formula  symmetry  system  theory  result
cesium sodium bismuth chloride  P-3m1  -  r²SCAN+rVV10  energy of formation -1.91 eV/atom
Na6O(O2)2  R3m  -  DFT (r2SCAN)  density 2.53 g/cm³; energy above competing phases 60 meV/atom; cohesive energy 3.06 eV/atom
BaLaPt2  Fm-3m  -  DFT (PBE)  density 10.61 g/cm³; energy above competing phases 149 meV/atom; cohesive energy 5.13 eV/atom; states at Fermi level 0.51 per eV per atom
BaMg2Sb2  I4/mmm  compare: structure  LDA against the same structure  energy in LDA above the lower structure in its try's report 33 meV per atom
LaPtGe  P63/mmc  -  DFT (PBE)  volume 23.2 Å³/atom
Pt2NiGa  I4/mmm  -  DFT (r2SCAN)  energy of formation -0.45 eV/atom
Mn2CrCl6  Pnnm  -  r²SCAN+U  volume 22.9 Å³/atom
PtIn6Ga2O8  Fm-3m  -  r²SCAN+rVV10  net moment 0.00 μB/atom